Computed values

DFT-r2SCAN gives Na3CuO3 [P42/mnm] an effective mass of holes in the a–b plane of 16 m_0 and a mh* along c of 23 m_0.
r²SCAN+rVV10 predicts that AgBrF5 [P-1] has a mh* along [101] of 0.71 m_0, an effective hole mass at 5 degrees from the direction perpendicular to the a–c plane of 9.7 m_0 and a hole effective mass at 16° from [10−1] of 23 m_0.
r²SCAN+rVV10 predicts that LiPuBr3 [P21/m] has an effective hole mass parallel to b of 1.5 m_0, a hole effective mass mh* at 3° from [001] of 5.6 m_0 and an effective mass of holes at 3° to the bc-plane normal of 23 m_0.
DFT-r2SCAN gives CsAgF5 [Immm] a mh* (∥ a) of 0.043 m_0, a mh* along c of 20 m_0 and an effective hole mass parallel to b of 36 m_0.
DFT-r2SCAN predicts that Ag2ZnF8 [P4/mcc] has an effective mass of holes in the a–b plane of 2.9 m_0 and a mh* along c of 2.8 m_0.
DFT-r2SCAN predicts that Ca2Hf3O8 [C2/m] has a mh* (∥ a) of 1.8 m_0, an effective hole mass parallel to b of 2.8 m_0 and a mh* (⊥ ab plane) of 6.0 m_0.
DFT-r2SCAN predicts that K2ThO3 [C2/m] has an effective mass of holes at 9° to the bc-plane normal of 5.3 m_0, an effective hole mass parallel to b of 5.4 m_0 and a hole effective mass mh* at 9° from [001] of 22 m_0.
r²SCAN+rVV10 gives C12H22CoN4O6 [P-1] a mh* (3° from a) of 19 m_0.
r²SCAN+rVV10 predicts that Rb2ReI2Cl4 [C2/m] has a hole mass 9° off the ab-plane normal of 2.6 m_0, an effective hole mass parallel to b of 3.0 m_0 and a mh* (9° from a) of 3.6 m_0.
DFT-r2SCAN gives SrGeO3 [P-1] a mh* along c of 2.6 m_0.
r²SCAN+U predicts that FeCrF5 [P-1] has a mh* along [110] of 6.0 m_0.
DFT-r2SCAN predicts that BaTiO3 [C2/c] has a hole effective mass mh* at 2° from [001] of 0.90 m_0, an effective hole mass parallel to b of 7.8 m_0 and an effective mass of holes at 2° to the bc-plane normal of 13 m_0.
r²SCAN+rVV10 gives Cs2Cu2TiS4 [P4_2/mcm] an effective mass of holes in the a–b plane of 1.4 m_0 and a mh* along c of 5.0 m_0.
r²SCAN+rVV10 predicts that CdMoPoO6 [P-421m] has an effective mass of holes in the a–b plane of 3.8 m_0 and a mh* along c of 1.1 m_0.
r²SCAN+rVV10 predicts that Tl2ZrBr2Cl4 [C2/m] has an effective hole mass parallel to b of 1.2 m_0, an effective mass of holes at 6° to the bc-plane normal of 1.6 m_0 and a hole effective mass mh* at 6° from [001] of 2.8 m_0.
DFT-r2SCAN gives Rb3KZn2Pb2 [Pm] a hole effective mass at 13° from [10−1] of 0.72 m_0, an effective hole mass parallel to b of 1.1 m_0 and a hole effective mass at 16° from [101] of 3.7 m_0.
DFT-r2SCAN gives KNaNbOF5 [Pna2_1] a mh* (∥ a) of 42 m_0.
DFT-r2SCAN predicts that ThMgAsN [R-3m] has an effective mass of holes in the a–b plane of 1.2 m_0 and a mh* along c of 2.4 m_0.
r²SCAN+rVV10 predicts that C5H8N4O2 [Pca21] has a mh* along c of 12 m_0 and a mh* (∥ a) of 32 m_0.
DFT-r2SCAN gives β-MoO3 [P21/c] an effective hole mass parallel to b of 2.4 m_0, a mh* (∥ a) of 2.4 m_0 and a mh* (⊥ ab plane) of 3.7 m_0.
DFT-r2SCAN predicts that Na2LiGaP2 [Ibam] has a mh* (∥ a) of 0.55 m_0, a mh* along c of 0.66 m_0 and an effective hole mass parallel to b of 2.4 m_0.
r²SCAN+rVV10 gives ordered InAs0.5P0.5 [I-42d] an effective mass of holes in the a–b plane of 0.46 m_0 and a mh* along c of 0.45 m_0.
r²SCAN+rVV10 predicts that C9H9F3N4O4 [P-1] has a hole effective mass at 17° from [1−10] of 5.1 m_0 and a hole effective mass at 11° from [110] of 6.7 m_0.
r²SCAN+U gives LiBaCrF6 [P21/c] a hole effective mass at 4° from [101] of 24 m_0.